{"compound": "4H-SiC", "space_group": "P6_3mc, no. 186", "system": "complex formed by a substitutional P impurity at the Si site and a Si monovacancy, hexagonal and quasi-cubic Si sites, net spin 3 μB at charge 0 and 2 μB at charge -1, metastable configuration at charge -1", "method": "DD-r²SCAN + one-dimensional multiphonon theory with HSE06 coupling", "remark": "the spin is unsure; other routes probably dominate; such values missed their lab check badly, and real capture can be far faster", "hole-capture cross section of the -1 charge state at 300 K, direct multiphonon process [cm²]": 2.1e-23}
{"compound": "monoclinic HfO2", "space_group": "P21/c", "system": "W on Hf's site next to interstitial H, net spin 1 μB at charge -2 and 0 μB at charge -3", "method": "HISS + one-dimensional multiphonon theory with HSE06 coupling", "remark": "such values missed their lab check badly, and real capture can be far faster", "electron capture cross-section σn at 300 K via direct multiphonon emission, defect charge q = -2 before capture [cm²]": 4.2e-19}
{"compound": "sapphire (Al2O3)", "system": "Pt interstitial defect, spin-polarized, total moment 1 μB at charge state -1 and 0 μB at charge state -2, not the lowest-energy structure but a metastable one at charge state -2", "method": "HISS + one-dimensional multiphonon theory with HSE06 coupling", "remark": "one charge is never the lowest (negative U); depends on where the coupling is taken; such values missed their lab check badly, and real capture can be far faster", "electron capture cross-section σn at 300 K via direct multiphonon emission, defect charge q = -1 before capture [cm²]": 1.5e-17}